DFT results

Compound	Functional	Remark	Segregation energy from its most stable site in bulk Cu (negative if bound) [eV]
S diffusion along the Σ3 (111)[1-10] symmetric tilt grain boundary in fcc Cu	r2SCAN	this method missed its lab check	-0.01